1. gas-phase dissociative ionization e⁻ + Si(OH)(OEt)2 → Si(OEt)2 + OH⁺ + 2 e⁻: r2SCAN-D4//ωB97X-D3(BJ) (remark: not checked against measurements) thermochemical threshold at 0 K 16.54 eV
2. amorphous In-Ga-Zn oxide (In:Ga:Zn = 4:2:3), O atom (bonded to 2 Ga and 1 Zn; 2.55 Å from the defect) at interstitial H (charge +1; as a hydroxyl; nearest metals In at 2.7 Å, Ga at 2.7 Å, In at 2.8 Å, In at 2.8 Å and Ga at 3.2 Å): HSE06 on r2SCAN geometries (remark: such values missed their lab check; a learned potential made the glass) oxygen-17 quadrupolar coupling C_Q 3.78 MHz